Relaxed structures from a DFT study of Al on Ga's site next to Si on Ga's site in GaN (P63mc)

They can include metastable forms, forms that only their symmetry keeps from distorting, and reference structures, such as a clean host or a free molecule. Many lattices were held, and may come from another functional. Learned potentials proposed many of the starting structures, and made any amorphous part.

A supercell with the defect (1 Al, 76 Ga, 78 N and 1 Si atoms, charge +1), relaxed in r2SCAN:
156
Lattice="11.1438 -2.7574 5.1846 -1.592 -8.2721 10.3692 6.3679 -5.5148 -10.3692" pbc="T T T"
N 7.964 -6.421 -8.443
Ga 6.371 -7.349 -7.785
N 6.371 -7.351 -5.831
N 9.552 -7.354 -5.828
N 12.747 -7.35 -5.822
N 4.78 -4.588 -5.838
Ga 6.365 -9.186 -5.187
Ga 4.777 -6.429 -5.192
Ga 7.961 -6.431 -5.188
Ga 11.147 -6.434 -5.187
N 6.362 -9.19 -3.231
N 9.532 -9.216 -3.231
N 12.73 -9.195 -3.23
N 15.918 -9.192 -3.232
N 4.772 -6.425 -3.237
N 7.958 -6.436 -3.235
N 11.139 -6.44 -3.23
N 6.365 -3.676 -3.233
N 3.171 -3.648 -3.233
Ga 4.795 -10.115 -2.575
Ga 7.936 -10.11 -2.585
Ga 11.138 -10.111 -2.59
Ga 14.325 -10.111 -2.591
Ga 9.545 -7.361 -2.594
Ga 12.736 -7.356 -2.594
Ga 6.363 -7.343 -2.594
Ga 15.932 -7.347 -2.611
Ga 4.769 -4.585 -2.594
Ga 7.958 -4.597 -2.593
N 6.328 -12.843 -0.795
N 4.779 -10.159 -0.624
N 7.957 -10.109 -0.642
N 11.143 -10.111 -0.638
N 14.33 -10.114 -0.637
N 3.19 -7.362 -0.64
N 6.365 -7.356 -0.641
N 9.553 -7.351 -0.64
N 12.737 -7.354 -0.639
N 4.773 -4.592 -0.64
N 7.96 -4.596 -0.639
N 11.152 -4.588 -0.623
N 3.183 -1.829 -0.641
Ga 14.327 -11.953 -0.001
Al 4.773 -11.946 -0.032
Ga 7.959 -11.943 -0.023
Ga 11.143 -11.947 0
Ga 3.187 -9.199 0.002
Ga 6.361 -9.191 0.003
Ga 9.556 -9.188 0.001
Ga 12.738 -9.193 0
Ga 4.774 -6.433 0.002
Ga 7.958 -6.436 0
Ga 11.148 -6.435 -0.002
Ga 14.328 -6.433 -0.007
Ga 3.181 -3.677 0.003
Ga 6.368 -3.678 0.001
Ga 9.548 -3.678 0
Ga 1.589 -0.918 -0.022
N 4.79 -11.956 1.866
N 7.953 -11.952 1.924
N 9.564 -14.707 1.953
N 11.148 -11.951 1.952
N 14.347 -11.975 1.957
N 3.184 -9.194 1.958
N 6.369 -9.189 1.95
N 9.558 -9.185 1.952
N 12.742 -9.193 1.954
N 1.594 -6.435 1.952
N 4.774 -6.433 1.957
N 7.962 -6.433 1.953
N 11.159 -6.408 1.955
N 3.18 -3.674 1.956
N 6.37 -3.675 1.953
N 9.554 -3.674 1.956
Ga 6.364 -12.861 2.584
Ga 9.551 -12.866 2.585
Ga 12.738 -12.869 2.597
Ga 4.78 -10.122 2.572
Ga 7.963 -10.108 2.584
Ga 11.147 -10.11 2.593
Ga 14.334 -10.118 2.591
Ga 3.182 -7.354 2.596
Ga 6.368 -7.351 2.593
Ga 12.739 -7.352 2.595
Ga 9.558 -7.343 2.592
Ga 1.59 -4.599 2.597
Ga 4.775 -4.592 2.592
Ga 7.956 -4.597 2.595
Ga 11.136 -4.578 2.602
Ga 3.187 -1.834 2.586
Ga 6.383 -1.838 2.594
N 6.367 -12.865 4.534
N 9.549 -12.867 4.539
N 12.738 -12.868 4.547
N 4.776 -10.115 4.53
N 7.96 -10.112 4.537
N 11.145 -10.111 4.546
N 6.365 -7.351 4.549
N 12.737 -7.353 4.546
N 9.553 -7.349 4.545
N 4.776 -4.593 4.547
N 7.965 -4.59 4.547
N 11.145 -4.593 4.546
N 14.374 -15.603 4.561
N 1.582 -10.101 4.56
N 3.172 -7.349 4.562
N 1.588 -4.607 4.562
Ga 12.745 -14.704 5.187
Ga 11.142 -11.952 5.181
Ga 4.777 -11.949 5.183
Ga 7.96 -11.949 5.183
Ga 3.19 -9.196 5.178
Ga 6.369 -9.193 5.178
Ga 9.551 -9.191 5.18
Ga 12.74 -9.195 5.182
Ga 1.573 -6.445 5.18
Ga 4.773 -6.432 5.184
Ga 7.959 -6.432 5.186
Ga 11.145 -6.439 5.189
Ga 3.183 -3.678 5.181
Ga 6.369 -3.676 5.186
Ga 9.552 -3.67 5.189
N 12.738 -14.705 7.14
N 11.141 -11.954 7.136
N 7.959 -11.949 7.141
N 3.185 -9.192 7.133
N 6.366 -9.193 7.136
N 9.549 -9.19 7.135
N 4.742 -6.437 7.14
N 7.951 -6.435 7.142
N 11.142 -6.435 7.144
N 1.45 -6.513 7.194
Ga 9.55 -12.871 7.779
Ga 12.732 -12.867 7.779
Ga 1.601 -10.091 7.783
Ga 4.781 -10.113 7.777
Ga 7.961 -10.109 7.777
Ga 11.142 -10.111 7.756
Ga 3.168 -7.371 7.783
Ga 6.355 -7.354 7.775
Ga 9.546 -7.354 7.778
Si -0.005 -7.349 7.783
N 4.781 -10.108 9.732
N 7.971 -10.107 9.744
N 11.143 -10.11 9.711
N 3.174 -7.354 9.728
N 6.363 -7.353 9.73
N 9.552 -7.364 9.744
Ga 11.143 -11.927 10.364
Ga 3.19 -9.193 10.375
Ga 6.373 -9.19 10.371
Ga 9.568 -9.2 10.362
N 6.404 -9.195 12.328
N 11.143 -11.787 12.38
N 9.689 -9.27 12.37
Ga 7.977 -10.125 12.98
